Calculated properties

When the surface reaction TaNI3(ads) → TaI3(ads) + N(ads) on ε-TaN(10-11) with N termination is calculated with harmonic transition-state theory on rev-vdW-DF2 (remark: this method missed its lab check on barriers), the log10(kf/s⁻¹) at 200 °C is -16.2, the log10(kf/s⁻¹) at 300 °C is -11.2, the log10(kf/s⁻¹) at 400 °C is -7.6 and the log10 of the backward rate constant in site⁻¹ s⁻¹ at 300 °C and unit coverages is -6.4.
We ran LAK on r2SCAN geometries on an O atom (bonded to 1 In and 2 Ga; 3.59 Å from the defect) at an O vacancy holding one H (charge +1; as H on metal; the missing O was bonded to 1 In and 2 Ga; nearest metals Ga at 1.8 Å, In at 2.2 Å, Ga at 2.5 Å, Ga at 3.4 Å and Ga at 3.8 Å) in amorphous In-Ga-Zn-O (In:Ga:Zn = 2:3:1) (remark: such values missed their lab check; a learned potential made the glass) and found that its ¹⁷O quadrupolar coupling constant C_Q is 4.39 MHz.
When the surface reaction cyclo[CH(SiI2)CHCHCHCH](ads) → cyclo[CH(SiI)CHCHCHCH](ads) + I(ads) on Ti5Si3(0001) with mixed Si/Ti termination is calculated with harmonic transition-state theory on rev-vdW-DF2 (remark: this method missed its lab check on barriers; the program warned about an electronic state; the surface itself rearranges), the log10 of the backward rate constant in site⁻¹ s⁻¹ at 300 °C and unit coverages is -7.0.
When a C atom (in C2H6N; bonded to 3 H and N; one of 2 alike) of the adsorbed product of the step Ta(NMe2)5 → Ta(NMe2)4* + NMe2* on clean anatase TiO2(101) (0.86 nm⁻² coverage) is calculated with HSE06 ΔSCF on r2SCAN+rVV10 geometries (remark: its lab check passed, but had no case like this; the product may have lower forms), the C 1s core ionization energy (relative to the vacuum level of the surface with no adsorbate, calibrated using one experimental peak) is 290.64 eV.
We ran r²SCAN on an O atom (bonded to 2 In and 1 Ga; 2.50 Å from the defect) at interstitial H (charge -1; as H on metal; nearest metals In at 1.8 Å, In at 2.3 Å, Ga at 2.4 Å, Ga at 2.6 Å and Ga at 2.9 Å) in a-InGaO (In:Ga = 3:1) (remark: not checked against measurements; a learned potential made the glass; it may ionize in a larger cell; usually not the lowest form at this charge; without the cell's charged background, about 0.2 eV higher per unit of positive charge; with the core hole its sign may differ) and found that its O 1s BE shift (initial state only) vs. mean O BE of the defect-free film is -0.30 eV and its initial-state oxygen 1s core-electron binding energy minus that of the same atom without the defect is -0.30 eV.
When the surface reaction Rh(acac)(CO)2* → Rh(CH3C(O)CHC(CH2)O)(CO)2* + H* on the Rh(111) surface carrying 5.1 preadsorbed C2H5 per square nanometre (1.57 nm² cell, acac: acetylacetonate) is calculated with harmonic transition-state theory on RPBE//rev-vdW-DF2 (remark: the barrier may be too high, as the path starts above the reactants' lowest state; may be too fast, as any rise to the separated fragments isn't counted; the reactant is unbound in this method, so this means little), the log10(kf/s⁻¹) at 200 °C is -18.9, the log10(kf/s⁻¹) at 300 °C is -13.5 and the log10(kf/s⁻¹) at 400 °C is -9.6.
When thermal ALD of TiSi2 on Si/Ti-terminated C54-TiSi2(131) (axes a < b < c) from Ti(CH3CH(CH3)O)4, then SiH3N(CH3)2 (doses: 10 Pa for 2 s then 100 Pa for 10 s, with 5 s purges) is calculated with a mean-field microkinetic model on rev-vdW-DF2 (worse than guessing on published processes) (remark: this model missed its lab check; growth from the precursor alone may be false; the model has no sink for the precursor's carbon, so any that stays limits growth; saturation is unsure, as dense layers rebuild the surface; no growth of TiSi2, with solid SiC favoured; that may be false, as this functional puts deposition too far uphill), the net Si deposition per ALD cycle at 200 °C is 0.00 atoms/nm², the net Ti deposition per ALD cycle at 200 °C is 0.00 atoms/nm², the net Si deposition per ALD cycle at 300 °C is 0.00 atoms/nm², the net Ti deposition per ALD cycle at 300 °C is 0.00 atoms/nm², the net Si deposition per ALD cycle at 400 °C is 0.00 atoms/nm² and the net Ti deposition per ALD cycle at 400 °C is 0.00 atoms/nm².
When aqueous Ta-O scission with HF2⁻ as the etching species (TaO(OH)2-OTaO(OH)2 cluster for Ta2O5) (explicit solvation by 2 further H2O, 1 mol dm⁻³ etchant, mechanism in which the metal first coordinates the new ligand) is calculated with ωB97M-V/SMD//B3LYP-D4 (remark: this method missed its lab check; the metal has fewer neighbors than in many solids, so may react far more easily than its film; the metal may hold too few waters; ωB97M-V's barriers on metals are below measured ones; forms with a further bridge, which can be much lower, were left out), the gas-phase electronic contribution to the activation free energy at 25 °C is 129.6 kJ mol⁻¹, the implicit solvation term in ΔG‡ (25 °C) is -61.6 kJ mol⁻¹, the ΔZPE term of the free-energy barrier ΔG‡ at 25 °C is 1.7 kJ mol⁻¹, the ΔH_therm contribution to ΔG‡(25 °C) is -1.7 kJ mol⁻¹ and the entropic contribution (−TΔS‡) to the Gibbs free energy of activation at 25 °C is 2.0 kJ mol⁻¹.
When the reaction Si-O + HBr → Si-Br + H-O of one molecule with one Si-O bond in vitreous HfSiO4 (attack on Si bonded to 4 O, cleaving one typical 1.6 Å bond to O that bridges 2 Si at 131°) is calculated with r2SCAN+rVV10 (remark: a learned potential made the glass; the molecule splits at another bond first; the attacked bond doesn't fully break), the zero-point vibrational energy correction to the reaction energy (isolated molecule and bare glass as reactants) is 0.15 eV.
When a near-interface Al-O bond (regular, non-defective) in the Al2SiO5/GaN(0001) stack (1.1 Å into the amorphous Al2SiO5 from interface 2, the N face, (000-1), of GaN against Al2SiO5, total charge 0, reaction: Al-O + H2 → Al-H + H-O) is calculated with HSE (remark: one path at one site in one model; the bonds that change differ from those named; not checked against measurements), the forward barrier height is 1.25 eV.
When an O atom (neighbours Ga at 1.85 Å (which has 4 O), Zn at 1.97 Å (3 O), Zn at 2.06 Å (3 O), Zn at 2.09 Å (5 O); 2.75 Å from the defect) at an O vacancy (charge 0; the missing O was bonded to 1 Ga and 2 Zn; nearest metals Ga at 1.5 Å, Zn at 1.6 Å, Zn at 2.0 Å, Ga at 3.1 Å and Zn at 3.6 Å) in amorphous Ga-Zn oxide (Ga:Zn = 1:2) is calculated with r2SCAN with a full core hole (remark: such values missed their lab check; a learned potential made the glass), the O K-edge XANES onset shift (same atom, with defect minus without) is -0.52 eV and the shift of the intensity-weighted mean energy of the O K-edge absorption vs. the same atom with the defect absent is -0.01 eV.
When the nearest metal to an H on metal at an O vacancy holding two H (charge +2) in amorphous In-Zn oxide (In:Zn = 1:3) is calculated with HSE06 ΔSCF on r2SCAN geometries (remark: not checked against measurements; a learned potential made the glass; without the cell's charged background, about 0.2 eV higher per unit of positive charge), the Zn 2p BE shift vs. the defect-free film's Zn mean (average of 5 Zn sites) is 0.54 eV, the lower end of the range of Zn 2p binding-energy shifts ΔEb at 5 Zn sites (zero at the Zn mean of the film without defects) is 0.25 eV and the Zn 2p chemical shift with respect to the average Zn 2p binding energy in the defect-free film, highest of 5 sites where that atom is zinc is 0.93 eV.
We ran HSE06 at r2SCAN's lattice on S on Si's site in 4H-SiC (P63mc) (4H polytype, charge 0, Cs symmetry) and found that its average distance between the defect S atom and 3 neighboring C atoms is 1.803 Å.
We ran HSE on a defect pair of a substitutional magnesium atom and a substitutional germanium atom in cubic diamond (C) (charge +1, spin 1/2, about Cs symmetry, nucleus: Ge with 4 C at 1.85 to 2.35 Å and 1 Mg at 2.25 Å, part of the defect, 2.45 Å from the atom with the most spin) (remark: the isotropic part lacks core polarization) and found that its principal HFCC A(⁷³Ge), smallest in magnitude is 21.6 MHz, its germanium-73 hyperfine tensor eigenvalue with the middle absolute value is 22.8 MHz and its largest-magnitude principal value of the ⁷³Ge hyperfine tensor is 25.8 MHz.
When one H2 molecule in vitreous Na2Si2O5 (at one cell's bottleneck, in a ring of 2 Na, 3 Si and 5 O atoms, centred 1.74 Å from the nearest atom of the undisturbed glass, closest contact H to O 2.01 Å, at the transition state) is calculated with r2SCAN+rVV10 (remark: a learned potential made the glass; bonds of the glass change), the harmonic vibrational frequency of the guest's highest mode with the glass atoms frozen is 4330 cm^-1, the 2nd highest harmonic frequency of the guest (host atoms fixed) is 770 cm^-1, the 3rd highest harmonic vibrational wavenumber of the guest in the rigid glass is 710 cm^-1, the 4th highest harmonic frequency of the guest (host atoms fixed) is 580 cm^-1 and the 5th highest harmonic frequency of the guest (host atoms fixed) is 370 cm^-1.
When the band of the C-C stretch of CH2 bonded to two C (mixed with the bend of CH bonded to two C and Ru; C-C stretch of CH bonded to two C and Ru; one mode per cell) at the reacting site after the step Ru(chd)(CO)3 → Ru(chd)(CO)2* + CO (chd = 1,3-cyclohexadiene) on NH2/NH-terminated β-Si3N4(0001) (6.0 NH2 nm⁻², 6.0 NH nm⁻²) (simulation cell of 1.5 nm²) is calculated with rev-vdW-DF2 (remark: the product may have lower forms), the bond length averaged over the stretching bonds is 1.516 Å.
We ran r2SCAN with a full core hole on an O atom (neighbours Ga at 1.82 Å (which has 4 O), Ga at 1.85 Å (4 O), Zn at 2.22 Å (5 O)) in amorphous In-Ga-Zn-O (In:Ga:Zn = 1:4:1) (pristine, quenched model 5, 1 eV broadening, energies calibrated against the measured ZnO peak) (remark: not checked against measurements; a learned potential made the glass) and found that its oxygen K-edge photoabsorption cross section at peak 1 of 3 is 1.20 Mb, its cross section at the 2nd of 3 maxima in the O K-edge NEXAFS is 1.38 Mb and its O K-edge absorption cross section at the 3rd of 3 peaks is 0.55 Mb.
We ran BEEF-vdW on rev-vdW-DF2 geometries on an ordered monolayer of the carboxylic acid C7H6O2 (R-COOH → RCOO* + ½ H2, R = phenyl) on pristine (111) facet of Pt (Γ = 4.28 molecules nm⁻², 2/cell) (remark: not checked against measurements) and found that its reaction energy per molecule relative to the uncoated surface and gas-phase molecules (negative = favorable) is -0.15 eV and its φ (uncoated substrate) is 5.92 eV.
When an O atom (neighbours Ga at 1.84 Å (which has 4 O), Ga at 1.90 Å (4 O), In at 2.24 Å (4 O); 3.72 Å from the defect) at an O vacancy holding one H (charge 0; as H on metal; the missing O was bonded to 3 In and 1 Zn; nearest metals Zn at 1.8 Å, In at 1.9 Å, In at 2.3 Å, In at 2.3 Å and Ga at 3.5 Å) in amorphous-phase InGaZnO4 is calculated with r²SCAN (remark: not checked against measurements; a learned potential made the glass; it may ionize in a larger cell; this form is never the stable one in HSE06), the isotropic ¹⁷O hyperfine constant a_iso is -61.7 MHz, the ¹⁷O hyperfine principal value (smallest in magnitude) is -56.0 MHz, the principal ¹⁷O HFCC (middle in magnitude) is -56.1 MHz and the ¹⁷O hyperfine principal value (largest in magnitude) is -72.8 MHz.
We ran r2SCAN+rVV10 + harmonic transition-state theory on rescaled r2SCAN geometries and vibrations on migration of the bromine interstitial in VSi2 (P6_222, #180) (Br replacing Si at rest, the Si atom expelled, D along [001] (slowest direction)) (remark: not checked against measurements; the lowest interstitial has a host atom off its site, which may take a high barrier to reach; in the undisturbed crystal it would dissolve less, bind to vacancies much more strongly and perhaps move faster; the small cell strains the saddle, raising its energy; most of the impurity would be trapped at vacancies, so a measured diffusivity would be lower) and found that its log₁₀[D(100 °C)/(m² s⁻¹)] is -33.0, its log₁₀[D(400 °C)/(m² s⁻¹)] is -21.8, its log₁₀[D(800 °C)/(m² s⁻¹)] is -16.6, its Arrhenius activation energy Ea of diffusion at 400 °C is 1.87 eV and its base-10 logarithm of the Arrhenius prefactor for diffusion in m²/s at 400 °C is -7.8.
We ran r2SCAN+rVV10 on rescaled rev-vdW-DF2 geometries on Nb_Si in TaSi2(10-12) (Si-terminated, top-plane site) (remark: the same calculation in rev-vdW-DF2 missed its lab check on pure metals) and found that its substitutional formation energy E_form (Nb supplied by solid niobium, Si removed to solid silicon) is 1.84 eV and its energy of the impurity at this site relative to the same kind of site 4.2 Å deep (negative means more stable here) is -0.06 eV.
When a defect pair of a vacancy on the oxygen sublattice and magnesium-site boron in MgO (charge +3, atom: B with 3 O at 1.40 to 1.41 Å and 3 Mg at 2.45 to 2.46 Å, part of the defect) is calculated with r2SCAN ΔSCF (remark: such values missed their lab check, which had only other elements), the B 1s XPS chemical shift vs. B on the Mg site (q = +1) is 0.63 eV, the B 1s BE shift due to initial-state effects, relative to the B-on-Mg defect at q = +1 is 0.62 eV and the final-state screening term in ΔEB(B 1s) relative to B_Mg(q = +1) is 0.01 eV.
We ran RPBE on r2SCAN geometries on Sn on Al's site in Mo3Al (Pm-3n) (rich limits set by the pure elements or spontaneous vacancies, ignoring other compounds) (remark: not checked against measurements) and found that its defect formation energy of dissolved Sn, Mo-rich chemical potentials, bulk Sn reference is 0.31 eV and its defect formation energy of dissolved Sn, Al-rich chemical potentials, bulk Sn reference is 1.23 eV.
We ran transition-state theory on RPBE//r2SCAN+rVV10 on the reaction SiH2Cl* → SiHCl* + H* (decomposition of an adsorbed fragment; the group's H moves to a surface Si atom that is three or more bonds from its site, and its Si atom bonds to a surface Si atom that is two bonds from its site) at the two atoms of one dimer (Ge-SiH2Cl and Ge-Cl) on otherwise clean Si(001)-2×1 (2.36 nm² cell) (remark: r2SCAN+rVV10 missed its lab check on barriers; a lower path may exist; may be too high, as neighbouring dimers tilt alike at a saddle; other bonds change too; the reference surface relaxed to a lower form) and found that its common logarithm of the reaction rate constant over the barrier (s⁻¹) at T = 400 °C is 1.3, its common logarithm of the reaction rate constant over the barrier (s⁻¹) at T = 600 °C is 3.9, its common logarithm of the reaction rate constant over the barrier (s⁻¹) at T = 800 °C is 5.5 and its common logarithm of the reaction rate constant over the barrier (s⁻¹) at T = 1000 °C is 6.6.